GFN1-xTB (tight binding) predicts that Ga5P2As2Sb (I-4m2, tetragonal) (+3.6% biaxial strain in the (001) plane) has a volume of 25.1 Å³/atom. r2SCAN gives LaTiNO2 (Pmma, orthorhombic) a mean electron effective mass of 0.50 m_e.